First-principles data

With r²SCAN, we obtain for the vanadium germanide V$_{10}$Ge$_{7}$ [P-31m] an E$_{f}$ of -0.37 eV atom⁻¹.